| Crystal | Method | Remark | Result |
|---|---|---|---|
| Fm-3m Ir(110) on F-43m GaP(110) | r2SCAN+rVV10 | this method failed a lab check: work of separation | work of separation (WoS) 3.79 J m⁻² |
| Pm-3m NbIr3(111)/Cmc21 Si2N2O(100) interface | r2SCAN+rVV10 | - | shortest film–substrate distance 2.02 angstrom |